First-principles data

ScAg2Zn (space group Cmcm), (010) surface, 10.2 Å film by DFT-PBEsol => work function 3.53 eV
PtNi$_{3}$Al$_{4}$(100) (space group I4/mmm, #139), 6.2 Å slab by HISS => work function 4.95 eV
3R-MoS$_{2}$, Sb$_{S}$ (site 2 of 2), substituted fraction x = 1/32 by r2SCAN+D3(BJ) => substitution energy 2.55 eV
TmRe$_{2}$ (space group P6$_{3}$/mmc, #194), Mn$_{Re}$ (6-fold site), substituted fraction x = 1/24 by DFT-PBEsol => lattice constant a 5.320 Å, lattice constant c 8.630 Å, mean distance from the doped site to its 6 nearest neighbours 2.639 Å, change in volume per atom -0.655 %
La$_{4}$YSe$_{5}$(110) (space group I4/mmm, #139), 8.9 Å slab by DFT-PBEsol => density of states within about 0.2 eV of the Fermi level 0.516 states/eV per atom
CdHg$_{5}$S$_{2}$Se$_{2}$Te$_{2}$ (space group C2, #5) by DFT (LDA) (remark: doubtful: it includes the strain energy of another functional's geometry) => energy of mixing from Cd3SSeTe and Hg3SSeTe in the Imm2 structure -6.946 meV/atom
CoNiSi(001) (space group Pnma, #62), 14.0 Å slab by HISS => density of states within about 0.2 eV of the Fermi level 0.361 states/eV per atom
Ir$_{5}$Rh$_{2}$Co$_{7}$ (space group P3m1, #156), Pt$_{Co}$ (site 6 of 7), x_Pt = 4.76% by DFT-r2SCAN => density of states within about 0.4 eV of the Fermi level 0.944 states/eV per atom, spin polarisation near the Fermi level -26.37 %, net spin moment of the cell 47.53 μB, largest spin moment on one atom 2.105 μB
HfTiMoNi (space group F$\bar{4}$3m, #216) by mBEEF (remark: doubtful: it includes the strain energy of another functional's geometry) => formation energy -0.28 eV per atom
Ga$_{2}$Al$_{5}$P$_{4}$Sb$_{3}$ (space group R3m, #160), Sn$_{Al}$ (site 1 of 5), x_Sn = 5% by DFT-PBEsol => computed gap between filled and empty levels 0.000 eV
β-MoSi$_{2}$, Na$_{Si}$, substituted fraction x = 1/18 by DFT-PBEsol => substitution energy 3.10 eV
Sc$_{4}$Pd$_{2}$NiZn(11$\bar{2}$0) (space group R$\bar{3}$m, #166), 6.9 Å slab by HSE03 (remark: doubtful: it includes the strain energy of another functional's geometry) => surface energy 1.26 J/m²